DFT results

formula  system  theory  remark  reaction barrier referenced to the separately adsorbed reactants [eV]
the reaction RuF5* + AlH2* → RuF4* + AlH2F* on Al/Ru-terminated RuAl(110)  -  optB88-vdW//rev-vdW-DF2  the same calculation in rev-vdW-DF2 missed its lab check; the saddle has no imaginary mode on a rigid slab; a lower minimum lies just before the saddle; the top lies below the separated reactants or products  -0.15
reaction H2O* + O* → 2 OH* on Al/Rh-terminated RhAl(110) precovered with 6.9 Al(CH3) per nm²  surface cell area 1.01 nm²  RPBE//rev-vdW-DF2  an adsorbed state may be short-lived; the surface itself rearranges; the layer rearranges into a higher form than its reference, and a lower one may exist  1.18
reaction between surface-bound Ta(CH$_3$)$_2$(NH)Cl$_2$ and one hydrogen adatom to give Ta(CH$_3$)(NH)Cl$_2$ and CH$_4$, both adsorbed, on the N-terminated (10$\bar{1}$1) face of epsilon-phase TaN  -  r2SCAN+rVV10//rev-vdW-DF2  the same calculation in rev-vdW-DF2 missed its lab check; a lower path, on which other bonds change too, may exist; the barrier may be far too high, as the path may not begin at the reactant's lowest pose  2.18
reaction Ru(CH2CHCHCH2)(PhEt)* + O* → Ru(CH2CHCCH2)(PhEt)* + OH* on Ru(10-15) precovered with 5.9 O per nm²  1.69 nm² cell, PhEt: ethylbenzene  RPBE//rev-vdW-DF2  the layer rearranges into a higher form than its reference, and a lower one may exist; the search may have missed a lower arrangement of the layer  1.89
WO(C$_2$H$_5$)F$_3$ + H → WOF$_3$ + C$_2$H$_6$ reaction with all species adsorbed on W(110)  -  r2SCAN+rVV10//rev-vdW-DF2  the same calculation in rev-vdW-DF2 missed its lab check  1.29
reaction Mo(CH2CHCH2)Cp(CO)2* + H* → MoCp(CO)2* + CH3CHCH2* on Mo(321) precovered with 10.8 H per nm²  surface cell area 1.67 nm²  optB88-vdW//rev-vdW-DF2  the same calculation in rev-vdW-DF2 missed its lab check on clean surfaces' barriers; an adsorbate's ring lies on the surface, and has nearly left its metal; the barrier may be too low, as DFT didn't follow the whole path  0.53
reaction Hf(N(CH3)2)3(NH2)(Cp)* + H* → Hf(N(CH3)2)2(NH2)(Cp)* + HN(CH3)2* on Hf/N-terminated HfN(100)  -  RPBE//rev-vdW-DF2  a much lower path may exist  1.84
hydrogenation of the surface acac ligand to Hacac* by N$_2$H$_4$*, leaving NH$_2$NH*, on Rh(100)  Hacac: acetylacetone (enol), acac: acetylacetonate  RPBE//rev-vdW-DF2  a lower minimum lies just before the saddle  0.57
CHCHO + O → CHCO + OH reaction with all species adsorbed on Ir(100)  -  optB88-vdW//rev-vdW-DF2  the same calculation in rev-vdW-DF2 missed its lab check; a much lower path may exist  1.46
Ni(TMEDA)Cl₂* + AlCl₃* → Ni(TMEDA)Cl* + AlCl₄* on Al-terminated Ni₂Al₃(10-11)  tmeda: tetramethylethylenediamine  RPBE//rev-vdW-DF2  the path may rise further; a much lower path may exist; only an estimate, as no saddle converged  1.84
the reaction Si3H8* + I* → SiH3SiH2SiH2* + HI* on Si-terminated Mo3Si(110) precovered with 5.9 I per nm²  1.35 nm² cell  r2SCAN+rVV10//rev-vdW-DF2  the same calculation in rev-vdW-DF2 missed its lab check on clean surfaces' barriers; it may split as it lands; the layer rearranges into a higher form than its reference, and a lower one may exist  2.08
HfBr$_4$* + SiI$_3$* → HfBr$_3$* + SiBrI$_3$* on the Si-terminated HfSi(210) surface, Miller indices referred to axes b < c < a  -  r2SCAN+rVV10//rev-vdW-DF2  the same calculation in rev-vdW-DF2 missed its lab check; an adsorbate has partly split; close to its periodic image, so may depend on the cell's size; only an estimate, as no saddle converged; a reactant or product has no intact minimum  0.58